- PbZnAc$_2$ [Fm$\bar{3}$m], substitutional Sr on the Ac site, site fraction 1/16: r2SCAN lattice constant a 8.103 Å, mean distance from the doped site to its 8 nearest neighbours 3.523 Å, change in volume per atom -0.117 %
- ScLuO$_2$Br$_2$ [P4mm]: PBE+D3(BJ) lattice constant a 3.669 Å, lattice constant c 8.274 Å
- Zr2As3Se [P4mm], Cl substituting for Se, 1 in 4: r2SCAN lattice constant a 3.818 Å, lattice constant c 8.043 Å, mean distance from the doped site to its 5 nearest neighbours 2.902 Å, change in volume per atom -0.026 %
- Si$_2$CGe [P3m1]: PBE lattice constant a 3.458 Å, lattice constant c 5.957 Å
- Zn$_3$SO$_2$ [Cmc2$_1$]: PBE lattice constant a 10.44 Å, lattice constant b 5.970 Å, lattice constant c 5.619 Å, density 4.936 g/cm³, mean distance to the nearest neighbour 2.071 Å, mean distance from S to its 4 nearest neighbours 2.344 Å
- PbGe3Te4 [Cm]: r2SCAN lattice constant a 7.884 Å, lattice constant b 4.278 Å, lattice constant c 14.53 Å, density 6.500 g/cm³, mean distance to the nearest neighbour 2.846 Å, mean distance from Pb to its 6 nearest neighbours 3.260 Å
- Hf2ZrTiO8 [Pm]: PBEsol lattice constant a 5.323 Å, lattice constant b 3.393 Å, lattice constant c 7.571 Å
- ordered InP$_{0.5}$As$_{0.5}$ [P1]: PBE lattice constant a 4.278 Å, lattice constant b 7.436 Å, lattice constant c 11.33 Å
- BiAsSe2Te [R3m]: PBE+D3(BJ) lattice constant a 4.043 Å, lattice constant c 28.22 Å, density 7.101 g/cm³, mean distance to the nearest neighbour 2.807 Å, mean spacing of the layers 9.405 Å
- Al$_2$W$_3$Ti$_3$C$_4$ [P$\bar{3}$m1]: PBE lattice constant a 3.027 Å, lattice constant c 18.74 Å
- ordered Ba$_{0.75}$Sr$_{0.25}$Si$_2$ [R32], substitutional Ge on the Si site (site 2 of 2), site fraction 1/16: PBEsol lattice constant a 9.398 Å, lattice constant c 11.55 Å, mean distance from the doped site to its 3 nearest neighbours 2.503 Å, change in volume per atom 0.635 %
- ordered Hf$_{0.5}$Zr$_{0.5}$Sn$_2$S$_4$Se$_2$ [P1]: r2SCAN+D3(BJ) lattice constant a 3.706 Å, lattice constant b 6.413 Å, lattice constant c 18.42 Å
- ordered Al$_{0.5}$InGa$_{0.5}$O$_3$ [P$\bar{6}$m2]: PBE lattice constant a 3.327 Å, lattice constant c 12.11 Å
- ordered Hf$_{0.25}$Zr$_{0.75}$N [Fmmm]: PBE lattice constant a 6.479 Å, lattice constant b 6.485 Å, lattice constant c 9.154 Å, density 8.776 g/cm³, mean distance to the nearest neighbour 2.275 Å, mean distance from N to its 6 nearest neighbours 2.291 Å
- CuPt-ordered In$_{0.5}$Ga$_{0.5}$Sb [R3m], substitutional Sn on the Ga site, -1.5% (0001) biaxial strain ({111} of the parent cubic lattice), 1 out of 7 replaced: PBEsol lattice constant a 4.400 Å, lattice constant c 22.40 Å, mean distance from the doped site to its 4 nearest neighbours 2.851 Å, change in volume per atom 1.153 %
- BiTlTe$_2$ [R$\bar{3}$m]: PBEsol lattice constant a 4.500 Å, lattice constant c 23.09 Å, density 8.226 g/cm³, mean distance to the nearest neighbour 3.188 Å, shortest distance between two atoms 3.140 Å; vs observed: a = 4.526, c = 23.116 Å (CsCl2I type), density = 8.06 g/cm³ (rhombohedral, experimental density)